Simulation summary

compound, system, method, remark, result
the reaction NH3* + O* → NH2* + OH* on Si-terminated tetragonal MoSi2(112), -, optB88-vdW//rev-vdW-DF2, "the same calculation in rev-vdW-DF2 missed its lab check; the surface itself rearranges; the barrier may be too low, as DFT didn't follow the whole path; a lower minimum lies just before the saddle", activation energy relative to the separately adsorbed reactants 0.23 eV
a 4-layer stack of MoSe2 in AbA CaC BcB CbC stacking, "sites lettered from the bottom, anions in capitals", rev-vdW-DF2, not checked against measurements, separation of the closest atomic planes of layers 1 and 2 (numbered bottom to top) 3.153 Å; separation of the closest atomic planes of layers 2 and 3 (numbered bottom to top) 3.155 Å; separation of the closest atomic planes of layers 3 and 4 (numbered bottom to top) 3.163 Å
gaseous Ir(CO), name: carbonyliridium, binary-encounter-Bethe (BEB) theory on Hartree-Fock orbitals with an ωB97M-V threshold, not checked against measurements; Hartree-Fock's electronic state may differ from DFT's, total electron ionization cross section at 70 eV 8.92 Å²; total electron ionization cross section at 100 eV 8.78 Å²; total electron ionization cross section at 200 eV 7.19 Å²; total electron ionization cross section at 500 eV 4.36 Å²; total electron ionization cross section at 1000 eV 2.68 Å²
hydroxylated (-111) surface of monoclinic HfO2 with 2.3 terminal and 2.3 bridging OH groups per nm², "surface O atom (bonded to Hf, and to Si of the adsorbate; accepting an H bond from O; level with the adsorbate-free surface's top heavy atom) beside the adsorbed product of the step O-H* + SiMe3Cl → O-SiMe3* + HCl, coverage 0.76 per nm²", PBEsol ΔSCF on r2SCAN+rVV10 geometries, "its lab check passed, but had no case like this; the product may have lower forms", oxygen 1s ionisation energy referred to the adsorbate-free surface's vacuum level after calibration against a single measured line 535.29 eV; O 1s binding energy shift relative to the substrate peak -0.06 eV
non-crystalline In–Ga–Zn oxide with [In]:[Ga]:[Zn] = 1:1:2, "In atom (bonded to 4 O; 3.25 Å from the defect) at interstitial H (charge -1; as a hydroxyl; nearest metals Zn at 2.5 Å, In at 2.6 Å, Zn at 2.6 Å, Zn at 2.9 Å and Zn at 3.0 Å)", LAK on r2SCAN geometries, "such values missed their lab check, which had only other elements; a learned potential made the glass; it may ionize in a larger cell; metals trap two of the electrons, and in HSE06 such forms are almost never as stable as charge +1; includes a lasting rearrangement of the glass", QCC C_Q for In-115 -235 MHz
wurtzite AlN carrying Ti on the cation sublattice at 4.17% site occupancy and C on the anion sublattice at 4.17% site occupancy, "stress-free, one quasi-random Al46Ti2C2N46 cell", LDA, -, "static dielectric constant in the c-plane, strain-clamped 8.45; static relative permittivity ε_r along c at constant strain 10.49"
"Si(111), with one H on each top Si atom", "ordered monolayer of the alkene C14H25F3 (Si-H* + R-CH=CH2 → Si-CH2CH2R*, R = 12,12,12-trifluorododecyl)", BEEF-vdW on rev-vdW-DF2 geometries, this kind of calculation missed its lab check, "surface coverage giving the lowest energy per molecule, out of 3.13 and 3.91 3.13 molecules/nm²"
"silicon adatom on a (0001)-oriented, Si/Ti-terminated surface of Mn5Si3-structure Ti5Si3", "ideal cut, lowest-energy termination", PBEsol, not checked against measurements; uses lower magnetic states in which it wasn't relaxed, effective formation energy at 300 °C relative to the stoichiometric bulk crystal 1.18 eV
the third intermediate in the aqueous cleavage of the Si-Si bond of SiF-Si under the dimer of a nine-atom cage cut from Si(100) and capped with H (a cluster model of silicon) by F⁻, "3 further explicit waters, etchant at 1 mol/L, associative path; at this point: with the bond broken and a new group on the center", B3LYP-D4/C-PCM, -, distance between the central Si and the leaving Si 4.807 Å; new Si–O bond length 2.045 Å; angle of the new bond relative to the bond to the leaving group 34 °
fcc-Cu(111)/C49-HfSi2(001) interface, "listed from the bottom up, matched at 19:4 surface cells, strained by up to 1.9%, each crystal's close-packed rows turned from the last one's by 1°", r²SCAN, this method missed its lab check; an idealized interface, adhesion work of HfSi2 atop Cu 2.37 J/m²
Cu(111) (clean surface), "Cl atom (bonded to 3 Cu of the surface) of the adsorbed product of the step SiH2Cl2 → SiH2Cl* + Cl*, coverage 1.14 per nm²", RPBE ΔSCF on r2SCAN+rVV10 geometries, not checked against measurements; the product may have lower forms, ΔBE(Cl 2p3/2) vs. Cl bonded to Si in SiH2Cl2(g) (adsorbate-free surface work function Φ added) -3.38 eV
a-InZnO (In:Zn = 1:2), "O atom (bonded to 2 In and 2 Zn; 2.85 Å from the defect) (the higher in coupling of 2 such) at an O vacancy holding two H (charge 0; as two H on metals; the missing O was bonded to 4 In; nearest metals In at 2.3 Å, In at 2.6 Å, In at 2.6 Å, In at 2.8 Å and Zn at 3.0 Å)", LAK on r2SCAN geometries, such values missed their lab check; a learned potential made the glass, ¹⁷O QCC (C_Q) 2.72 MHz
gas-phase proton-transfer reaction SiCl4 + CH3OH → SiCl3OCH3 + HCl, -, ωB97X-D3(BJ), -, entropy of reaction at 298 K and 1 bar 0.6 J/(mol K); zero-point energy correction to the reaction enthalpy -8.6 kJ mol⁻¹
MeSO3H adsorbed on bare α-MoO3(010), "coverage 0.77 per nm², intact", r2SCAN+rVV10, -, "shortest H···O hydrogen-bond distance in O-H···O, adsorbate as donor 1.86 Å; largest change in sulfur-oxygen bond length on adsorption -0.021 Å; largest change in oxygen-hydrogen bond length on adsorption 0.011 Å"
gaseous GaH(OH2), name: aquahydridogallium, binary-encounter-Bethe (BEB) theory on Hartree-Fock orbitals with an ωB97M-V threshold, not checked against measurements, total electron ionization cross section at 50 eV 6.41 Å²; total electron ionization cross section at 70 eV 6.56 Å²; total electron ionization cross section at 100 eV 6.29 Å²; total electron ionization cross section at 200 eV 5.05 Å²; total electron ionization cross section at 500 eV 3.14 Å²; total electron ionization cross section at 1000 eV 1.99 Å²
an adatom of Ga on free-standing monolayer GaTe, -, r2SCAN+rVV10 + SOC, depends on the cell's size; such values missed their lab check, transition level ε(-1/0) measured from the VBM 1.86 eV; transition level ε(-1/0) measured down from the CBM -0.15 eV; (0/-1) charge transition level relative to the vacuum level -3.54 eV